Computed values

adsorbate-free C54-TiSi$_2$(001) with respect to amorphous HfO$_2$ with 6.7 surface OH groups/nm², initial uptake of tetrakis(dimethylamido)hafnium after the inhibitor butylphosphonic acid (100 Pa; a layer with a one-molecule gap in each cell wherever it stays), precursor at 10 Pa; transition-state theory on r2SCAN+rVV10 (no better than guessing on published processes) (remark: this method missed its lab check on sticking probabilities; first steps on ideal surfaces, not a film's selectivity; one patch of a glass that a learned potential made; the limits are for a further step that takes 1 s or no time; the slab has a lower form; this approach missed its lab check on selectivity; uptake on HfO2 may be too high; uptake on TiSi2(001) is rough); lower limit of the base-10 logarithm of the rate of uptake on TiSi$_2$(001) relative to that on HfO$_2$ at 350 °C: -7.0; log10(r_TiSi$_2$(001)/r_HfO$_2$) upper bound (350 °C): -4.6